| Formula | Symmetry | Case | Functional | Remark | Result |
|---|---|---|---|---|---|
| Bi1 Ca1 P1 Sr2 | P4/mmm | - | PET-OMAD-S (machine-learned potential) | - | elastic constant C44 18.30 GPa; Poisson's ratio (Hill average) 0.223; longitudinal speed of sound in a polycrystal 3.932 km/s; transverse speed of sound in a polycrystal 2.348 km/s; elastic Debye temperature 236.8 K |
| Ir4 Mg2 Si4 Sr1 | I-42m | uniaxial [100] strain of -3% | sX-LDA | - | calculated band gap 0.0 eV |
| La2Y3LuO9 | P3m1 | +1.6% biaxial strain in the (10-10) plane, other dimensions held | DFT-PBEsol | - | energy relative to the unstrained cell 5.829 meV/atom; mean in-plane stress, positive in tension 4.356 GPa |
| O5 Pb1 Sr4 | I4/mmm | - | DFT-PBEsol | - | mean electron effective mass 0.19 electron masses |
| Na2 Pt1 S2 | Immm | uniaxial [010] strain of -1.6% | hybrid DFT (HSE06) | - | longest distance from Pt to its first shell of neighbours 2.346 Å; mean transverse strain 0.267 % |
| C<sub>6</sub>H<sub>8</sub>O<sub>4</sub> | P1 | +1.2% isotropic strain within the (010) plane | r²SCAN+D3(BJ) | doubtful | hole mass (harmonic mean over directions) 4.768 m_e |
| Ca2 Co1 Ni3 | C2/m | uniaxial [010] strain of +1.2% | DFT-PBEsol | - | calculated band gap 0.0 eV |
| ordered Sn<sub>0.6</sub>Si<sub>0.4</sub> | R-3m | -1% isotropic strain within the (0001) plane | DFT-PBEsol | - | density of states within about 0.2 eV of the Fermi level 0.087 states/eV per atom; energy relative to the unstrained cell 2.237 meV/atom; mean in-plane stress, positive in tension -1.242 GPa |